Computed values

r²SCAN run on Cd2Zn2SeTe3 (Pmm2, #25) finished: calculated direct gap Eg,dir = 1.178 eV
r²SCAN run on ZnCdSSe (Cm, #8) finished: low-frequency dielectric constant = 9.3